Computed values

[DFT-r2SCAN] Na3Sr3P2Sb [P-62m]: a = 7.835 Å, c lattice constant = 4.621 Å, density ρ = 3.484 g/cc, mean nearest-neighbour (NN) spacing = 3.082 Å
[DFT-PBEsol] tetragonal InAl2PAs2 [I-4m2]: transverse wave speed cT in a polycrystalline solid = 2.954 km/s, Debye temperature from elastic constants = 341.6 K
[DFT-HSE06] D0c Pt3Al: cell volume per atom = 14.6 A^3/atom
[PET-OMat-S (machine-learned potential)] tetragonal CdPt5As [P4/mmm], constrained to the CdPt5P lattice: wavenumber of the lowest-lying optical phonon at the Brillouin zone centre (negative if imaginary) = 66.00 cm-1
[r²SCAN0] monoclinic ordered BiSbSe0.5S0.5Te2 [P2/m] (remark: doubtful: it includes the strain energy of another functional's geometry): energy of mixing ΔE_mix (reference states: BiSbSeTe2 and BiSbSTe2, both in space group P2/m) = 4.359 meV atom⁻¹
[DFT-PBEsol] Pb2CdSe2Te [Cm]: cell volume per atom = 27.8 A^3/atom
[DFT-r2SCAN] Ca4SeTe3 [Cmmm], +3% uniaxial strain along [010], other dimensions held: total energy per atom referenced to zero strain = 7.281 meV atom⁻¹, longitudinal stress in uniaxial tension (+) or compression (−) = 2.365 GPa
[DFT-r2SCAN] MgCa3O4 [P-43m]: calculated E_gap = 3.42 eV
[DFT-PBEsol] SrLa2Te2F4 [I4/mmm]: bulk elastic modulus = 74 GPa
[DFT-PBEsol] tetragonal SrPt2ZnMg [I-4m2]: bulk elastic modulus = 88 GPa
[DFT-HSE06] Ge3SnS2Se2 [Cmmm]: cell volume per atom = 22.2 A^3/atom
[PET-MAD-S 1.6+D3(BJ) (machine-learned potential)] monoclinic Al2TeS4 [C2/m]: formation energy per atom = -0.91 eV per atom
[DFT-HSE06] orthorhombic MnCo2Sn3 [Cmmm], biaxially strained by -1% in the (100) plane (remark: doubtful: it relaxed to a cell whose proportions differ from the given one's by over 8%): net spin moment = 1.20 Bohr magnetons per atom
[DFT-HSE06] rhombohedral Ba2LaRuO6 [R-3], biaxially strained by +1.5% in the (0001) plane (remark: not the ground state): out-of-plane strain ε⊥ for the (0001) orientation = -1.536 %
[vdW-DF3-opt1] cubic ordered Mg0.75Hg0.25O [P-43m]: CBM effective mass = 0.22 m0
[DFT-r2SCAN] Na2ZnSiTe4 [I-4]: average high-frequency dielectric constant = 5.859, long-wavelength index of refraction (isotropic average) = 2.420
[PET-OMat-S (machine-learned potential)] monoclinic ordered Si0.5Sn0.5 [Cm]: wavenumber of the lowest-lying optical phonon at the Brillouin zone centre (negative if imaginary) = 52.59 cm-1
[DFT-HSE06] Cu3Sn [P63/mmc], +1.5% biaxial strain in the (11-20) plane: wavenumber of the lowest-lying optical phonon at the Brillouin zone centre (negative if imaginary) = 85.48 cm-1
[DFT-HSE06] Al4NPSb2 [Pm], on the lattice of Al4NPAs2: calculated E_gap = 0.00 eV
[PET-MAD-S 1.6 (machine-learned potential)] Fr2LuAgBr6 [Fm-3m], -1.5% uniaxial strain along [110]: total energy per atom referenced to zero strain = 0.680 meV atom⁻¹, longitudinal stress in uniaxial tension (+) or compression (−) = -0.415 GPa
[PBEsol+D3(BJ)] rhombohedral CO2 [R-3m], under 1.5 GPa: wavenumber of the lowest-lying optical phonon at the Brillouin zone centre (negative if imaginary) = 193.8 cm-1
[DFT-PBEsol] orthorhombic TiSi [Cmcm]: cell volume per atom = 14.5 A^3/atom
[DFT-PBEsol] hexagonal SrMg3Cu2 [P6/mmm]: in-plane ρλ product = 13.80 10⁻¹⁶ Ω m², c-axis resistivity–mean free path product = 8.062 10⁻¹⁶ Ω m², Hill-averaged Poisson ratio = 0.289, longitudinal sound speed in the polycrystalline material = 4.488 km/s, transverse wave speed cT in a polycrystalline solid = 2.446 km/s, Debye temperature from elastic constants = 291.6 K
[DFT-r2SCAN] rhombohedral K3RbBeP2 [R3m]: CBM effective mass = 0.33 m0
[DFT-HSE06] triclinic HfScAu8Zn2 [P-1], under 3 GPa: calculated E_gap = 0.00 eV
[DFT-r2SCAN] La3O4I [P4/mmm]: wavenumber of the lowest-lying optical phonon at the Brillouin zone centre (negative if imaginary) = 40.11 cm-1, average high-frequency dielectric constant = 4.329, long-wavelength index of refraction (isotropic average) = 2.081, birefringence (ne − no) = -0.146
[HSE03] hexagonal RuNi2Cu [P-6m2], +1% biaxial strain in (11-20), no Poisson relaxation: density of states within about 0.2 eV of the Fermi energy = 0.698 states/eV per atom, mean carrier speed at the Fermi energy = 4.797 10⁵ m/s, total energy per atom referenced to zero strain = 3.324 meV atom⁻¹, average in-plane stress (tensile positive) = 4.379 GPa
[DFT-r2SCAN] TaNbPt8 [P4/m]: formation energy per atom = -0.58 eV per atom
[DFT-HSE06] orthorhombic ordered LaSn0.5Si1.5Sb [Fmmm]: transverse wave speed cT in a polycrystalline solid = 2.192 km/s, Debye temperature from elastic constants = 253.5 K
[DFT (LDA)] tetragonal Pb2CaBiBr2Cl [P4/mmm]: elastic stiffness c33 = 81.79 GPa, elastic stiffness c44 = 8.71 GPa, Hill-averaged Poisson ratio = 0.338, longitudinal sound speed in the polycrystalline material = 2.960 km/s, transverse wave speed cT in a polycrystalline solid = 1.464 km/s, Debye temperature from elastic constants = 153.5 K
[SevenNet-l3i5 (machine-learned potential)] hexagonal SrPt2Cd3 [P6/mmm]: Voigt–Reuss–Hill shear modulus = 26.32 GPa, Hill-averaged Young's modulus = 71.24 GPa, elastic stiffness c11 = 97.72 GPa, elastic stiffness c12 = 57.92 GPa, elastic stiffness c13 = 72.02 GPa, elastic stiffness c33 = 162.7 GPa
[PET-OMAD-S (machine-learned potential)] monoclinic KNaYScSe4 [P2/m]: wavenumber of the lowest-lying optical phonon at the Brillouin zone centre (negative if imaginary) = 71.21 cm-1